Simulation summary

| Crystal | Symmetry | measured | Functional | Elastic constant C44 [GPa] | Poisson's ratio (Hill average) | Longitudinal speed of sound in a polycrystal [km/s] | Transverse speed of sound in a polycrystal [km/s] | Elastic Debye temperature [K] |
|---|---|---|---|---|---|---|---|---|
| Al (aluminum) | Fm-3m | C44 = 28.4 GPa (fcc, single crystal, 298 K), Poisson's ratio = 0.34 (bulk), longitudinal speed of sound = 6.42 km/s (approximate), transverse speed of sound = 3.08 km/s (polycrystal, 293 K), Debye temperature = 398 K (representative value) | r²SCAN | 45.60 | 0.306 | 7.256 | 3.838 | 508.2 |